Q: What does r2SCAN+rVV10 give for MoO2Cl2 adsorbed on a full inhibitor layer of butylsilane (bound by SiH3(nBu) → SiC4H11* + ½ H2; 5.6 per nm²), less one molecule per cell, on clean (100) surface of TiN (1.78 nm² cell) (remark: not checked against measurements; it binds more strongly between the inhibitors)?
A: The adsorption energy for molecular (undissociated) adsorption, negative if favourable is -0.51 eV.

Q: What does rev-vdW-DF2//r2SCAN+rVV10 give for bis(acetylacetonato)dicarbonylruthenium adsorbed on a full inhibitor layer of acetylacetone (enol) (bound by Hacac → C5H7O2* + ½ H2; 2.5 per nm²) on Ru (0001), bare (1.57 nm² cell) (remark: not checked against measurements; the adsorbed precursor has a lower state, perhaps behind a barrier; the inhibitors move aside, over an unknown barrier)?
A: The adsorption energy for molecular (undissociated) adsorption, negative if favourable is -0.65 eV.